binary-encounter-Bethe (BEB) theory on Hartree-Fock orbitals with an ωB97M-V threshold run on gaseous Ta(NEt)I3, name: (ethylimido)triiodotantalum (remark: not checked against measurements; Hartree-Fock's electronic state may differ from DFT's) finished: electron-impact ionization rate coefficient (Maxwellian electrons, kT = 2 eV) = 1.1e-15 m³/s, electron-impact ionization rate coefficient (Maxwellian electrons, kT = 3 eV) = 8.1e-15 m³/s, electron-impact ionization rate coefficient (Maxwellian electrons, kT = 5 eV) = 4.7e-14 m³/s, electron-impact ionization rate coefficient (Maxwellian electrons, kT = 10 eV) = 2.2e-13 m³/s
binary-encounter-Bethe (BEB) theory on Hartree-Fock orbitals with an ωB97M-V threshold run on gaseous RuI4, name: ruthenium tetraiodide (remark: not checked against measurements; its ionization threshold is unsure; Hartree-Fock's electronic state may differ from DFT's) finished: electron-impact ionization rate coefficient (Maxwellian electrons, kT = 2 eV) = 1.4e-15 m³/s, electron-impact ionization rate coefficient (Maxwellian electrons, kT = 3 eV) = 9.5e-15 m³/s, electron-impact ionization rate coefficient (Maxwellian electrons, kT = 5 eV) = 5.1e-14 m³/s, electron-impact ionization rate coefficient (Maxwellian electrons, kT = 10 eV) = 2.2e-13 m³/s
binary-encounter-Bethe (BEB) theory on Hartree-Fock orbitals with an ωB97M-V threshold run on gaseous H2Se, name: hydrogen selenide (remark: not checked against measurements) finished: electron-impact ionization rate coefficient (Maxwellian electrons, kT = 2 eV) = 2.3e-16 m³/s, electron-impact ionization rate coefficient (Maxwellian electrons, kT = 3 eV) = 1.6e-15 m³/s, electron-impact ionization rate coefficient (Maxwellian electrons, kT = 5 eV) = 9.5e-15 m³/s, electron-impact ionization rate coefficient (Maxwellian electrons, kT = 10 eV) = 4.3e-14 m³/s
binary-encounter-Bethe (BEB) theory on Hartree-Fock orbitals with an ωB97M-V threshold run on gaseous VOCl3, name: trichlorooxovanadium (remark: not checked against measurements; Hartree-Fock's electronic state may differ from DFT's) finished: electron-impact ionization rate coefficient (Maxwellian electrons, kT = 2 eV) = 1.1e-16 m³/s, electron-impact ionization rate coefficient (Maxwellian electrons, kT = 3 eV) = 1.4e-15 m³/s, electron-impact ionization rate coefficient (Maxwellian electrons, kT = 5 eV) = 1.2e-14 m³/s, electron-impact ionization rate coefficient (Maxwellian electrons, kT = 10 eV) = 7.4e-14 m³/s
binary-encounter-Bethe (BEB) theory on Hartree-Fock orbitals with an ωB97M-V threshold run on gaseous C3F8, name: octafluoropropane (remark: not checked against measurements; its ionization threshold is unsure) finished: electron-impact ionization rate coefficient (Maxwellian electrons, kT = 2 eV) = 1.1e-17 m³/s, electron-impact ionization rate coefficient (Maxwellian electrons, kT = 3 eV) = 2e-16 m³/s, electron-impact ionization rate coefficient (Maxwellian electrons, kT = 5 eV) = 3e-15 m³/s, electron-impact ionization rate coefficient (Maxwellian electrons, kT = 10 eV) = 3.2e-14 m³/s
binary-encounter-Bethe (BEB) theory on Hartree-Fock orbitals with an ωB97M-V threshold run on gaseous OsS2, name: osmium disulfide (remark: not checked against measurements; its ionization threshold is unsure; Hartree-Fock's electronic state may differ from DFT's) finished: electron-impact ionization rate coefficient (Maxwellian electrons, kT = 2 eV) = 5.5e-16 m³/s, electron-impact ionization rate coefficient (Maxwellian electrons, kT = 3 eV) = 3.9e-15 m³/s, electron-impact ionization rate coefficient (Maxwellian electrons, kT = 5 eV) = 2.2e-14 m³/s, electron-impact ionization rate coefficient (Maxwellian electrons, kT = 10 eV) = 9.9e-14 m³/s
binary-encounter-Bethe (BEB) theory on Hartree-Fock orbitals with an ωB97M-V threshold run on gaseous CF2, name: difluorocarbene (remark: not checked against measurements) finished: electron-impact ionization rate coefficient (Maxwellian electrons, kT = 2 eV) = 2e-17 m³/s, electron-impact ionization rate coefficient (Maxwellian electrons, kT = 3 eV) = 2.2e-16 m³/s, electron-impact ionization rate coefficient (Maxwellian electrons, kT = 5 eV) = 2e-15 m³/s, electron-impact ionization rate coefficient (Maxwellian electrons, kT = 10 eV) = 1.4e-14 m³/s
binary-encounter-Bethe (BEB) theory on Hartree-Fock orbitals with an ωB97M-V threshold run on gaseous Se(SiH3), name: (silyl)selenium (remark: not checked against measurements) finished: electron-impact ionization rate coefficient (Maxwellian electrons, kT = 2 eV) = 3.2e-16 m³/s, electron-impact ionization rate coefficient (Maxwellian electrons, kT = 3 eV) = 2.5e-15 m³/s, electron-impact ionization rate coefficient (Maxwellian electrons, kT = 5 eV) = 1.5e-14 m³/s, electron-impact ionization rate coefficient (Maxwellian electrons, kT = 10 eV) = 7e-14 m³/s